## cubic Sc3SnGe (Pm-3m)
r2SCAN meta-GGA results
lowest optical phonon at the zone centre (negative if imaginary): 36.65 cm⁻¹

## ε-In2S3, +2.4% isotropic strain within the (0001) plane
MACE-MPA-0 (machine-learned potential) results
lowest optical phonon at the zone centre (negative if imaginary): 57.75 cm⁻¹

## antifluorite K2Te
DFT (PBE) results
lowest optical phonon at the zone centre (negative if imaginary): 99.05 cm⁻¹
mean electronic relative permittivity: 3.477
long-wavelength refractive index (mean over directions): 1.865
birefringence (extraordinary less ordinary index): 0.000

## cubic YLu3Ni4Sb4 (P-43m), at a pressure of 6 GPa
r2SCAN meta-GGA results
lowest optical phonon at the zone centre (negative if imaginary): 91.10 cm⁻¹

## trigonal ZnSiN2 (P3m1)
DFT (PBEsol) results
lowest optical phonon at the zone centre (negative if imaginary): 162.0 cm⁻¹

## trigonal CoCuAl (P3m1)
EAM (force field) results
remark: doubtful: it relaxed to a cell whose proportions differ from the given one's by over 8%
lowest optical phonon at the zone centre (negative if imaginary): 88.83 cm⁻¹

## 3R-MoSSe (R3m)
optB88-vdW results
lowest optical phonon at the zone centre (negative if imaginary): 199.2 cm⁻¹

## tetragonal RhCuAl2 (P4/mmm), in the NiCuAl2 lattice
DFT (PBEsol) results
lowest optical phonon at the zone centre (negative if imaginary): 154.5 cm⁻¹

## WMoSe4, sheet, -2% biaxial strain in its plane
DFT (PBE) results
lowest optical phonon at the zone centre (negative if imaginary): 105.2 cm⁻¹

## ScInN2 (P4/mmm), at 6 GPa
DFT (PBEsol) results
lowest optical phonon at the zone centre (negative if imaginary): 154.4 cm⁻¹

## orthorhombic AlSc2N3 (Immm)
DFT (PBEsol) results
remark: doubtful
lowest optical phonon at the zone centre (negative if imaginary): 125.2 cm⁻¹

## RuNi3Si4 (Pm)
SevenNet-l3i5 (machine-learned potential) results
lowest optical phonon at the zone centre (negative if imaginary): 134.7 cm⁻¹

## ZrMoO4F2 (Pmmm)
PET-OMAD-S (machine-learned potential) results
lowest optical phonon at the zone centre (negative if imaginary): -302.5 cm⁻¹

## InGaAlSb3 (P3m1)
DFT (PBEsol) results
lowest optical phonon at the zone centre (negative if imaginary): 32.70 cm⁻¹

## orthorhombic Pb2SnTiO6 (Pmm2)
MACE-MPA-0 (machine-learned potential) results
lowest optical phonon at the zone centre (negative if imaginary): 42.05 cm⁻¹

## hexagonal MoCrC2 (P63/mmc)
PET-OMat-S (machine-learned potential) results
lowest optical phonon at the zone centre (negative if imaginary): 136.8 cm⁻¹

## monoclinic TaZr4Ti3Si8 (Pm)
MACE-MPA-0 (machine-learned potential) results
lowest optical phonon at the zone centre (negative if imaginary): 88.79 cm⁻¹

## CuAu-ordered GaAlN2, +2% isotropic strain within the (001) plane
MACE-MPA-0+D3(BJ) (machine-learned potential) results
lowest optical phonon at the zone centre (negative if imaginary): 250.4 cm⁻¹

## YSc4N5 (Immm)
PET-OMAD-S (machine-learned potential) results
lowest optical phonon at the zone centre (negative if imaginary): 159.4 cm⁻¹

## WSe2, sheet
rev-vdW-DF2 results
lowest optical phonon at the zone centre (negative if imaginary): 170.0 cm⁻¹

## trigonal PdTe2 (P-3m1), at a pressure of 3 GPa
MACE-MPA-0 (machine-learned potential) results
lowest optical phonon at the zone centre (negative if imaginary): 73.89 cm⁻¹

## trigonal HgZnSSe (P3m1)
Stillinger-Weber (force field) results
lowest optical phonon at the zone centre (negative if imaginary): 39.05 cm⁻¹

## sellaite (MgF2), -2.4% isotropic strain within the (001) plane
PET-OMAD-S+D3(BJ) (machine-learned potential) results
lowest optical phonon at the zone centre (negative if imaginary): -28.55 cm⁻¹

## tetragonal TiO2 (P42/nmc), in the HfO2 lattice
SevenNet-l3i5 (machine-learned potential) results
lowest optical phonon at the zone centre (negative if imaginary): -128.5 cm⁻¹

## hexagonal SbBN2 (P-6m2)
DFT-LDA results
lowest optical phonon at the zone centre (negative if imaginary): -431.3 cm⁻¹

## tetragonal ZrTi4N5 (I4/m)
GFN1-xTB (tight binding) results
lowest optical phonon at the zone centre (negative if imaginary): 183.2 cm⁻¹

## rock salt ScAs, -1% isotropic strain within the (001) plane
DFT (PBE) results
lowest optical phonon at the zone centre (negative if imaginary): 228.1 cm⁻¹

## 1T-SnSe2 (P-3m1), at a pressure of 4 GPa
PBE+D3(BJ) results
lowest optical phonon at the zone centre (negative if imaginary): 143.5 cm⁻¹

## tetragonal V2CN (P4/mmm)
PET-OMat-S (machine-learned potential) results
lowest optical phonon at the zone centre (negative if imaginary): 102.0 cm⁻¹

## SiO2 (P6222)
PET-MAD-S 1.6+D3(BJ) (machine-learned potential) results
lowest optical phonon at the zone centre (negative if imaginary): -85.08 cm⁻¹

## cubic Ir2P (Fm-3m)
DFT (PBEsol) results
lowest optical phonon at the zone centre (negative if imaginary): 184.2 cm⁻¹

## orthorhombic VGeO4 (Cmmm)
DFT (PBE) results
lowest optical phonon at the zone centre (negative if imaginary): 147.7 cm⁻¹